First-principles data

rutile (titania), Be(Ti)
functional: r2SCAN with HSE06 band edges
most positive stable charge: 2 e
lowest value of q among the stable charge states: -2 e